First-principles data

Within optPBE-vdW, a neutral Ta vacancy (14-fold site) in Ta8Ir (space group I4/mmm) (27-atom cell) is found to have a near-Fermi-level density of states (DOS, window half-width ≈ 0.4 eV) of 0.996 states/eV per atom.
Within DFT (PBEsol), Ba$_5$Sr$_2$Au$_2$ (space group P$\bar{3}$m1) is found to have a theoretical energy gap between occupied and unoccupied states of 0.000 eV.
CsI$_2$ (space group C2/m) was studied in hybrid DFT (HSE06), where its mean nearest-neighbour (NN) separation for iodine equals 3.061 Å.
A neutral vacant Ge site (next to 1 Ni, 3 Pt and 6 Ti) in Ti$_4$Pt$_3$NiGe$_4$ (space group Amm2) (vs. pure elements, 24 atoms/cell) was studied in AM05 (remark: doubtful: it includes the strain energy of another functional's geometry), where its formation enthalpy equals 4.30 eV.
Within hybrid DFT (HSE06), KAlTe$_2$ (space group C2/c) is found to have a theoretical electronic band gap of 3.00 eV.
LaGe(100) surface (space group Cmcm) (film 11.3 angstroms in thickness) was studied in DFT (PBEsol), where its work function equals 3.46 eV.
Within DFT-LDA, Hg substituting for B (site 4 of 4) in B3Si (space group C2/m) (1 in 48) (remark: doubtful: it includes the strain energy of another functional's geometry) is found to have an energy of substitution of 5.76 eV.
Mn$_2$Ag$_2$AlS$_6$(010) surface (space group C2/m) (film 15.2 angstroms in thickness) was studied in DFT (PBEsol), where its average nearest-neighbor distance ⟨d$_{NN}$⟩ equals 2.291 Å, its geometric slab thickness excluding atomic radii equals 13.72 Å and its separation of the closest pair of atoms equals 2.203 Å.
SrPt$_2$In$_3$(110) surface (space group Cmcm) (film 20.2 angstroms in thickness) was studied in DFT (r2SCAN) (remark: doubtful), where its near-Fermi-level density of states (DOS, window half-width ≈ 0.2 eV) equals 0.372 states/eV per atom.
Co substituting for Al in hcp Al (space group P63/mmc) (1 in 36) was studied in optB88-vdW (remark: doubtful), where its near-Fermi-level density of states (DOS, window half-width ≈ 0.4 eV) equals 0.399 states/eV per atom.
NaCaCoH$_6$ (space group F$\bar{4}$3m) was studied in SevenNet-0 (machine-learned potential), where its cell volume per atom equals 10.8 Å^3/atom.
Within DFT (PBEsol), In3GaSe4 (space group Pm-3m) (remark: doubtful) is found to have a G$_H$ of 23.76 GPa, an E$_{VRH}$ of 63.24 GPa, a ΔE$_{mix}$ vs. Fm$\bar{3}$m InSe and Fm$\bar{3}$m GaSe of 10.87 meV atom⁻¹, a ν$_{VRH}$ of 0.331, a longitudinal sound velocity v$_l$ (polycrystalline) of 3.815 km/s and a speed of sound (shear waves, polycrystal) of 1.917 km/s.
Within DFT-LDA, a substitutional Ti impurity at the Lu site (8-fold site) in Lu$_5$Sn$_3$ (space group P6$_3$/mcm) (10% Ti doping) (remark: doubtful) is found to have a net spin magnetic moment per cell of 0.001 Bohr magnetons and a largest local magnetic moment (spin contribution) of 0.000 Bohr magnetons.
Within DFT (PBEsol), the (110) surface of Y2PtAg (space group P4/mmm) (9.9 Å film) (remark: doubtful) is found to have a near-Fermi-level density of states (DOS, window half-width ≈ 0.2 eV) of 0.767 states/eV per atom.
Within DFT (r2SCAN), a substitutional Mg impurity at the In site in B1 InN (12.5% Mg doping) is found to have a unit-cell parameter a of 4.628 Å, an average distance from the dopant site to its 6 nearest neighbors of 2.303 Å and a lattice volume change on a per-atom basis of -2.186 %.
Within r2SCAN+rVV10, Mn$_2$Co$_3$Al(100) surface (space group Cmmm) (film 7.9 angstroms in thickness) is found to have a net magnetization of 1.73 Bohr magnetons per atom.